| formula | symmetry | case | method | remark | γ_surf [J/m2] |
|---|---|---|---|---|---|
| Sc6Ir5Pt | Cmmm | (010) face, 6.6 Å film | mBEEF | doubtful: it includes the strain energy of another functional's geometry | 1.99 |
| Sc4InSnC2 | P-6m2 | (11-20) face, 5.0 Å film | r2SCAN | - | 1.57 |
| CdSiN2 | I-42d | (110) face, 16.9 Å film | HSE06 | - | 1.90 |
| Li2CaI4 | C2/m | (110) face, 17.3 Å film | LAK | doubtful: it includes the strain energy of another functional's geometry | 0.23 |
| perovskite CaNbO3 | - | (001) face, 10.9 Å film | MACE-MPA-0 (machine-learned potential) | - | 1.02 |
| TiCuAl | P-6m2 | (11-20) face, 8.4 Å film | EAM (force field) | - | 1.24 |
| RuIr3Co | C2/m | (001) face, 10.1 Å film | PBEsol | - | 3.22 |
| ZrTi2C3 | I4/mmm | (110) face, 8.9 Å film | PBEsol | - | 1.71 |
| NiV2Se4 | C2/m | (010) surface, 6.7 Å film | HSE06 | doubtful: it includes the strain energy of another functional's geometry | 0.61 |
| SrMgAuAg | R3m | (11-20) face, 14.0 Å film | PET-OMAD-S (machine-learned potential) | - | 0.74 |
| Y6In2C | Fm-3m | (111) face, 22.4 Å film | MACE-MPA-0 (machine-learned potential) | - | 0.96 |
| In2NAs | Pmc21 | (110) surface, 13.5 Å film | r2SCAN+SOC | doubtful: it includes the strain energy of another functional's geometry | 0.54 |